DFT results

When BiMgTeO₆ (space group No. 163) is calculated with r²SCAN, the DOS(EF) is 0.25 per eV per atom.

We ran r²SCAN on Mg₄Pt₅Al (space group No. 123) and found that its DOS(EF) is 0.26 per eV per atom.

We ran r²SCAN on V₆Mo₅As (space group No. 71) and found that its DOS(EF) is 0.59 per eV per atom.

We ran r²SCAN on Mg₂Ag₂Zn₃ (space group No. 12) and found that its DOS(EF) is 0.27 per eV per atom.

When Y₂Ir₃Sn₅ (space group No. 36) is calculated with r²SCAN, the DOS(EF) is 0.40 per eV per atom.

We ran r2SCAN+U on KPu₂F₆ (space group No. 139) and found that its DOS(EF) is 0.69 per eV per atom.

We ran r²SCAN on BaPd₂Ga₂ (space group No. 15) and found that its DOS(EF) is 0.41 per eV per atom.

When C15 HfW₂ (space group No. 227) is calculated with r²SCAN, the DOS(EF) is 0.36 per eV per atom.

We ran r²SCAN on Mg₃Ag₇In₂ (space group No. 139) and found that its DOS(EF) is 0.25 per eV per atom.

When Mo2MnB2 (space group Immm) is calculated with r²SCAN, the DOS(EF) is 0.46 per eV per atom.

When NiAu₄Zn₃ (space group No. 123) is calculated with r²SCAN, the DOS(EF) is 0.36 per eV per atom.

We ran r2SCAN+rVV10 on AuBiSb₂ (space group No. 12) and found that its DOS(EF) is 0.40 per eV per atom.

When SrNi2IrGa4 (space group R-3m) is calculated with r²SCAN, the DOS(EF) is 0.44 per eV per atom.

When Pd₈AuSi₂ (space group No. 71) is calculated with r²SCAN, the DOS(EF) is 0.37 per eV per atom.

When CaRhGe₂ (space group No. 63) is calculated with r²SCAN, the DOS(EF) is 0.40 per eV per atom.

We ran r2SCAN+U on BiMoO₄ (space group No. 63) and found that its DOS(EF) is 0.088 per eV per atom.

When Hf₂ZrNi₂Pd₂P₄ (space group No. 6) is calculated with r²SCAN, the DOS(EF) is 0.17 per eV per atom.

We ran r²SCAN on YPdIn (space group No. 189) and found that its DOS(EF) is 0.76 per eV per atom.

We ran r²SCAN on HfZrSb (space group No. 62) and found that its DOS(EF) is 0.75 per eV per atom.

We ran r²SCAN on LaY2MgCo (space group P4/mmm) and found that its DOS(EF) is 1.30 per eV per atom.

When PdAuGe₂ (space group No. 11) is calculated with r²SCAN, the DOS(EF) is 0.29 per eV per atom.

We ran r²SCAN on NaCl-type AmN and found that its DOS(EF) is 1.02 per eV per atom.

We ran r²SCAN on CaNi₂P₄ (space group No. 70) and found that its DOS(EF) is 0.34 per eV per atom.

We ran r²SCAN on BaZnAsO (space group No. 164) and found that its DOS(EF) is 0.018 per eV per atom.